{"formula": "TaSiC2", "sg": "P3m1, no. 156", "xc": "PET-OMat-S (machine-learned potential)", "energy of formation [eV/atom]": -0.01}
{"formula": "Ru6HfSrSi4", "sg": "P6/mmm, no. 191", "xc": "SevenNet-0 (machine-learned potential)", "energy of formation [eV/atom]": -0.51}